At the r2SCAN meta-GGA level, LaY6Pd3 (Cmc21) shows a resistivity times mean free path along worst axis of 85.4 ×10⁻¹⁶ Ω m². According to r2SCAN meta-GGA, Ca5InGa2 (I4/mcm) has a colour CIELAB (L*) of 83, a colour CIELAB (a*) of -5, a colour CIELAB (b*) of -1 and a colour CIELAB (C*) of 5. At the r2SCAN meta-GGA level, Mg4Ni2GaAl (P-6m2) shows a unscreened plasma energy of free electrons of 5.35 eV, a least unscreened plasma energy over polarisations of 2.81 eV, a lowest plasmon of 13.89 eV, a plasmonic quality −ε1/ε2 at 633 nm of 0.18, a sunlight absorbed by an opaque piece of 38 % and a daylight through a 10 nm film of 24 %. At the r²SCAN+rVV10 level, Pd5SnTe2 (I4/mmm) shows a states at Fermi level with spin-orbit coupling of 0.34 per eV per atom.